Computed values

With r2SCAN ΔSCF on r2SCAN+rVV10 geometries, we obtain for a C atom (bonded to H, N and 2 C; one of 2 alike) of intact adsorbed SiH3(NiPr2) on a-HfO2 with OH coverage of 6.7 nm⁻² (surface concentration Γ = 0.84 nm⁻²) (remark: not checked against measurements; one small patch, and a learned potential made the glass) a core-level C 1s binding-energy shift (relative to C bonded to H, N and 2 C in gaseous SiH3(NiPr2)) of -0.85 eV, an initial-state part of the C 1s shift (relative to C bonded to H, N and 2 C in gaseous SiH3(NiPr2)) of 0.24 eV and a final-state (screening) part of the C 1s shift (relative to C bonded to H, N and 2 C in gaseous SiH3(NiPr2)) of -1.09 eV. With ωB97M-V//ωB97X-D3(BJ), we obtain for the gas-phase dissociation TaF5(NCMe)⁺ (rearranged) → TaF5 + MeCN⁺ (NCMe: acetonitrile) (remark: not checked against measurements) a reaction energy for dissociation at 0 K of 0.99 eV. With PBE0-D3(BJ) on r2SCAN+rVV10 geometries, we obtain for one He atom in hydrogenated amorphous silicon carbide (a-SiC:H, 42 at.% H, Si40C44H60 cell) (site of lowest insertion energy in one supercell, nearest atom of the unperturbed glass 2.12 Å from its center, tightest contact He–H 2.13 Å) (remark: not checked against measurements; the glass is a bond-switching model) an insertion energy (from the gas phase, negative when bound) of 0.02 eV. With r2SCAN+rVV10, we obtain for SiCl4 on α-cristobalite SiO2 (101) with 4.9 NH2 per square nanometre (molecular adsorbate, areal density 0.61 nm⁻²) (remark: the surface is metastable, as it has a lower form) a distortion energy of the surface on adsorption of 0.45 eV, an adsorbate preparation energy of 1.42 eV, an interaction energy (E_int) of the distorted fragments, adsorbate and surface of -2.40 eV, an Ec^nl contribution to E_ads of -0.34 eV, a ΔZPE_ads of 0.01 eV and a highest harmonic wavenumber of the adsorbate of 534 1/cm. With optB88-vdW//r2SCAN+rVV10, we obtain for the reaction O-H* + MoO2Cl2 → O-MoO2Cl* + HCl at a full inhibitor layer of bis(dimethylamino)dimethylsilane (bound by SiMe2(NMe2)2 + H* → SiC4H12N* + C2H7N; 2.0 per nm²) on β-Si3N4(0001) with 6.0 × 10¹⁴ cm⁻² OH and 6.0 × 10¹⁴ cm⁻² NH (1.50 nm² surface unit cell) (remark: not checked against measurements; an unconfirmed saddle; the slab has a lower form) an ETS relative to the separated reactants of 1.05 eV and an activation barrier from the adsorbed state of 1.71 eV. With ωB97M-V/C-PCM//B3LYP-D4, we obtain for the Si–O bond-breaking reaction of the SiO2 model cluster Si(OSiH3)2F-OSiH3 with HO2⁻ (O–O bond retained) in water (extra explicit waters: 3, etchant: 1 M, mechanism: associative) (remark: this method missed its lab check; the change with temperature is unreliable) a log₁₀(k_TST/s⁻¹) per bond (80 °C, [etchant] = 1 M) of 2.1. With LDA, we obtain for a 4-layer stack of InSe in AbbA CaaC AbbA BaaB stacking (sites labeled bottom to top, uppercase for anions and lowercase for cations) (remark: not checked against measurements) a Δz between the facing atomic planes of layers 1 and 2 (bottom layer = 1) of 2.868 Å, a Δz between the facing atomic planes of layers 2 and 3 (bottom layer = 1) of 2.870 Å and a Δz between the facing atomic planes of layers 3 and 4 (bottom layer = 1) of 2.950 Å. With r2SCAN, we obtain for a Si vacancy near the interface of SiO2 on the polar faces of 4H-SiC (1.3 Å into the 4H-SiC from interface 2, the C face, (000-1), of 4H-SiC against SiO2, at a site bonded to 4 C) (remark: one site in one model; a metastable level in HSE06; the defect moves or rebonds away from this site; the same calculation in HSE06 missed its lab check) a thermodynamic transition level ε(+1/0) relative to the 4H-SiC valence band maximum of 2.26 eV and a thermodynamic transition level ε(0/-1) relative to the 4H-SiC valence band maximum of 1.98 eV. Calculations on an ordered monolayer of the thiol C12H10S (R-SH → RS* + ½ H2, R = biphenyl-4-yl) on bare Ru(0001) (3.97 molecules per nm², 2 per cell) with optB88-vdW on rev-vdW-DF2 geometries (remark: not checked against measurements; noisy by about 0.05 eV) yield a substrate workfunction (WF) before SAM deposition of 5.32 eV. Calculations on the arsenic-hydrogen pair (As_Ga–H_i) in zinc-blende gallium arsenide (most favourable atomic arrangement for each defect charge) with r2SCAN yield a (+/−) level relative to the valence band maximum of 0.81 eV, a pressure coefficient of the energy separation from the VBM up to the (+1/-1) level of 5 meV/GPa and a ∂(E_CBM − ε(+1/-1))/∂P of 105 meV/GPa. Calculations on a Ga atom (bonded to 4 O; 2.29 Å from the defect) at interstitial H (charge +1; as a hydroxyl; nearest metals Ga at 2.3 Å, Zn at 2.4 Å, Zn at 2.6 Å, In at 2.8 Å and In at 2.8 Å) in glassy InGaZnO4 with r2SCAN (remark: such values missed their lab check; a learned potential made the glass; includes a lasting rearrangement of the glass) yield a quadrupole interaction constant C_Q of the ⁷¹Ga nucleus of 14.7 MHz and an asymmetry parameter η of the electric field gradient tensor of 0.54. With r2SCAN, we obtain for O interstitial defect in amorphous In2O3 (site where the 0 charge state forms a peroxide anion, one O coordinated to three In at 2.22, 2.28 and 2.34 Å, the other to two In at 2.15 and 2.51 Å) (remark: a learned potential made the glass; not checked against measurements, and a related check on crystals missed; a single hole may be bound too weakly; one site in one model) a (0/−) level's depth below the conduction band minimum of 0.08 eV, a (−/2−) level's depth below the conduction band minimum of 0.41 eV, a (0/−) level relative to the valence band maximum of 1.02 eV and a (−/2−) level relative to the valence band maximum of 0.68 eV.